CoNi3Pd (P2_1/m) by r2SCAN → magnitude of C_Q(Pd) 35.1 MHz, maximum palladium nuclear quadrupole resonance (NQR) frequency 9.36 MHz
LaSc2Cu9 (P63/mmc) by r2SCAN → real relative permittivity (n² − k²) at 633 nm -9.6, absorptive part ε_2 of the complex permittivity for 633 nm light 12
ZrIr6Al5 (Cmmm) by r2SCAN → second-order elastic constant C44 114 GPa, second-order elastic constant C55 118 GPa, second-order elastic constant C66 167 GPa
VCuAu2 (P4/mmm) by r2SCAN → interband imaginary permittivity ε″ at 3 eV 11, interband imaginary permittivity ε″ at 5 eV 5.5